DFT results

Task: estimate the DFT-r2SCAN result for Ca1 Ge2 P2 in P42mc.
Answer: V/N 22.4 Å³ per atom

Q: What does r2SCAN+U give for Al2 As4 Cu4 Ga2 Mg1 O20 in P1?
A: The V/N is 13.5 Å³ per atom.

Task: estimate the r2SCAN+rVV10 result for Al4 Ba1 Te7 in Pc.
Answer: V/N 33.6 Å³ per atom

Task: estimate the DFT-r2SCAN result for Al4 Ca2 Ga3 Mg1 in P-4m2.
Answer: V/N 20.6 Å³ per atom

Task: estimate the DFT-r2SCAN result for Al7 Cu5 Mg1 in Imm2.
Answer: V/N 14.3 Å³ per atom

Q: What does DFT-r2SCAN give for Cu1 Ge4 Pd2 in R-3m?
A: The V/N is 17.0 Å³ per atom.

Task: estimate the DFT-r2SCAN result for Mo2 Ni1 Pt1 in Pmmn.
Answer: V/N 14.1 Å³ per atom

Task: estimate the r2SCAN+rVV10 result for S6 Sr1 U2 in P-31m.
Answer: V/N 27.9 Å³ per atom

Task: estimate the DFT-r2SCAN result for Ir1 Mo2 Rh1 in Pmm2.
Answer: V/N 14.6 Å³ per atom

Q: What does DFT-r2SCAN give for HoNi4Au in F-43m?
A: The V/N is 13.7 Å³ per atom.

Q: What does DFT-r2SCAN give for Ir1 Rh6 Ti1 in Fm-3m?
A: The V/N is 13.9 Å³ per atom.

Task: estimate the DFT-r2SCAN result for HfZr2Ni2Pd2P4 in Pm.
Answer: V/N 15.7 Å³ per atom

Q: What does DFT-r2SCAN give for Cd1 Cu1 O2 Rb1 in P2/c?
A: The V/N is 18.4 Å³ per atom.

Task: estimate the DFT-r2SCAN result for Co1 Ga2 Rh1 in P4/mmm.
Answer: V/N 12.8 Å³ per atom

Q: What does DFT-r2SCAN give for Co1 Si1 Tm1 in Pnma?
A: The V/N is 16.0 Å³ per atom.

Q: What does DFT-r2SCAN give for Na3Ga3GeO8 in R-3m?
A: The V/N is 10.8 Å³ per atom.

Task: estimate the DFT-r2SCAN result for FePd3Zn2 in P4/mmm.
Answer: V/N 13.9 Å³ per atom

Q: What does r2SCAN+rVV10 give for C8H24AsGaSi2 in P-1?
A: The V/N is 9.8 Å³ per atom.

Q: What does r2SCAN+rVV10 give for Eu1 I6 K1 Rb2 in C2/m?
A: The V/N is 47.3 Å³ per atom.

Task: estimate the r2SCAN+rVV10 result for Cl4 I2 Rb2 Se1 in I4/m.
Answer: V/N 32.1 Å³ per atom

Task: estimate the DFT-r2SCAN result for Br1 Cl1 Eu2 H2 in P4mm.
Answer: V/N 19.8 Å³ per atom

Task: estimate the DFT-r2SCAN result for Co1 La2 P3 Rh4 in P-4m2.
Answer: V/N 16.9 Å³ per atom

Task: estimate the DFT-r2SCAN result for RbTlNpF6 in P-31c.
Answer: V/N 21.0 Å³ per atom

Task: estimate the DFT-r2SCAN result for Co3 Fe2 in I4/mmm.
Answer: V/N 11.3 Å³ per atom

Q: What does DFT-r2SCAN give for ordered SrMgGe0.5Si0.5 in P4mm?
A: The V/N is 26.0 Å³ per atom.

Task: estimate the DFT-r2SCAN result for NbCoRuZn in F-43m.
Answer: V/N 13.7 Å³ per atom

Q: What does DFT-r2SCAN give for Mn3 S4 in P-1?
A: The V/N is 20.4 Å³ per atom.

Q: What does DFT-r2SCAN give for Mg1 Ru1 Sn1 in Fdd2?
A: The V/N is 17.0 Å³ per atom.

Q: What does DFT-r2SCAN give for TiV5Sb2 in P-4m2?
A: The V/N is 15.2 Å³ per atom.

Task: estimate the DFT-r2SCAN result for ScZrAu2 in P4/mmm.
Answer: V/N 19.6 Å³ per atom

Q: What does DFT-r2SCAN give for Ga2GeSe4 in Cccm?
A: The V/N is 24.2 Å³ per atom.

Q: What does DFT-r2SCAN give for Ag1 Cu2 Se4 Si1 in I-42m?
A: The V/N is 21.9 Å³ per atom.